Calculated properties

Task: estimate the GGA-PBEsol result for titanium cobalt germanide (TiCoGe) (space group Pnma) (remark: without LO-TO splitting).
Answer: maximum zone-center phonon frequency (no LO-TO splitting) 327 cm⁻¹

Q: What does GGA-PBEsol give for Ca$_{8}$Mg$_{2}$In intermetallic (space group Imm2) (remark: without LO-TO splitting)?
A: The maximum zone-center phonon frequency (no LO-TO splitting) is 204 cm⁻¹.